DFT results

DFT (r2SCAN) predicts that HfMn (Pm-3m) has a formation energy of 0.00 eV/atom.
r2SCAN+U predicts that SrV₃O₉ (C222₁) has a formation energy of -2.36 eV/atom.
DFT (r2SCAN) predicts that SrMgF₄ (Cmc2₁) has a formation energy of -4.02 eV/atom.
DFT (r2SCAN) predicts that Ca₂Sc₂FeAl₃ (P4/mmm) has a formation energy of -0.12 eV/atom.
DFT (r2SCAN) gives Sm3Co2Ge4 (C2/m) a formation energy of -0.72 eV/atom.
r2SCAN+rVV10 gives LiSrSb (Pnma) a formation energy of -1.14 eV/atom.
DFT (r2SCAN) gives ZrTi₂N (C2/m) a formation energy of -1.02 eV/atom.
r2SCAN+U gives V₃Si₂O₈ (Pc) a formation energy of -2.73 eV/atom.
DFT (r2SCAN) gives ScMgMo (P4/nmm) a formation energy of -0.03 eV/atom.
r2SCAN+rVV10 gives K2MgBr4 (Cmmm) a formation energy of -1.83 eV/atom.
DFT (r2SCAN) gives AlCr₂S₄ (Fd-3m) a formation energy of -1.08 eV/atom.
DFT (r2SCAN) predicts that Fe3NiAs4 (Pm) has a formation energy of -0.13 eV/atom.
DFT (r2SCAN) gives VFeP (Pnma) a formation energy of -0.71 eV/atom.
DFT (r2SCAN) predicts that kagome FeSn (P6/mmm) has a formation energy of 0.07 eV/atom.
DFT (r2SCAN) gives CuAl2-type Ta2Ni (I4/mcm) a formation energy of -0.25 eV/atom.
DFT (r2SCAN) predicts that Mn₂Co₃Al (Cmmm) has a formation energy of -0.27 eV/atom.